DFT results

Formula; Space group; System; Functional; Remark; ²⁷Al Fermi contact coupling A_iso [MHz]; ²⁷Al anisotropic hyperfine constant b (A∥ = a + 2b) [MHz]
AlN; -; zinc–calcium complex (Zn(Al)–Ca(Al)), charge 0, spin 1, about C1 symmetry, nucleus: Al with 4 N at 1.86 to 1.89 Å, 3.99 Å from the atom with the most spin; HSE06 hybrid DFT; the isotropic part lacks core polarization; -13.6; 0.33
α-Al2O3; R-3c; ruthenium-on-aluminum substitution, charge +2, spin 3/2, about C3 symmetry, nucleus: Al with 6 O at 1.82 to 2.05 Å, 3.6 Å from the atom with the most spin, mean of 3 alike; HSE06 hybrid DFT; the isotropic part lacks core polarization; 1.04; 0.65